Calculated properties

- CaNi₂As₂ in I4/mmm, tetragonal: r²SCAN wavelength of the dip in R(λ) 430 nm, minimum reflectance of the dip 29 %
- Mg₅Ag₄ in I4/mmm, tetragonal: r²SCAN wavelength of the dip in R(λ) 620 nm, minimum reflectance of the dip 67 %
- CuHf4N3 in R-3m: r²SCAN wavelength of the dip in R(λ) 520 nm, minimum reflectance of the dip 55 %
- TiNiRuRh in Pmmm, orthorhombic: r²SCAN wavelength of the dip in R(λ) 720 nm, minimum reflectance of the dip 62 %
- Ca2YScS4 in P2/m: r²SCAN wavelength of the dip in R(λ) 480 nm, minimum reflectance of the dip 5 %
- ScHfZr₂N in P4/mmm, tetragonal: r²SCAN wavelength of the dip in R(λ) 540 nm, minimum reflectance of the dip 42 %
- ScHf2Zr3 in P-62m: r²SCAN wavelength of the dip in R(λ) 720 nm, minimum reflectance of the dip 53 %
- TiRhPtZn in I-4m2: r²SCAN wavelength of the dip in R(λ) 450 nm, minimum reflectance of the dip 50 %
- SrAu2Zn2In in P-3m1: r²SCAN wavelength of the dip in R(λ) 460 nm, minimum reflectance of the dip 63 %
- Ba2Ge2Bi in Cmmm: r²SCAN+rVV10 wavelength of the dip in R(λ) 620 nm, minimum reflectance of the dip 38 %
- TiNi₇ in P6̄m2, hexagonal: r²SCAN wavelength of the dip in R(λ) 460 nm, minimum reflectance of the dip 59 %
- LaNi₄Al₈ in I4/mmm, tetragonal: r²SCAN wavelength of the dip in R(λ) 580 nm, minimum reflectance of the dip 49 %
- Pd₂HfIn in P4/mmm, tetragonal: r²SCAN wavelength of the dip in R(λ) 420 nm, minimum reflectance of the dip 35 %
- LuNiZn₄ in P6̄m2, hexagonal: r²SCAN wavelength of the dip in R(λ) 410 nm, minimum reflectance of the dip 46 %
- Li₂Mg₂PdAuGa₂ in P4̄m2, tetragonal: r²SCAN wavelength of the dip in R(λ) 490 nm, minimum reflectance of the dip 9 %
- La₃Pt₈Cu in R3m, rhombohedral: r²SCAN wavelength of the dip in R(λ) 650 nm, minimum reflectance of the dip 51 %
- Mg3Zn2In in P4/mmm: r²SCAN wavelength of the dip in R(λ) 600 nm, minimum reflectance of the dip 74 %
- Fe₂MoAl in Fm3̄m, cubic: r²SCAN wavelength of the dip in R(λ) 550 nm, minimum reflectance of the dip 53 %
- BaCuN in P42/mmc: r²SCAN wavelength of the dip in R(λ) 430 nm, minimum reflectance of the dip 25 %
- BaYMn₂O₅ in P4/nmm, tetragonal: r²SCAN+U wavelength of the dip in R(λ) 700 nm, minimum reflectance of the dip 9 %
- Nb3AsSe3 in P63/m: r²SCAN wavelength of the dip in R(λ) 390 nm, minimum reflectance of the dip 31 %
- SrHfZn₄ in P6/mmm, hexagonal: r²SCAN wavelength of the dip in R(λ) 600 nm, minimum reflectance of the dip 50 %
- BaNiRhAs₂ in I4̄m2, tetragonal: r²SCAN wavelength of the dip in R(λ) 560 nm, minimum reflectance of the dip 32 %
- Sr₂Pd₂Pt in Immm, orthorhombic: r²SCAN wavelength of the dip in R(λ) 580 nm, minimum reflectance of the dip 42 %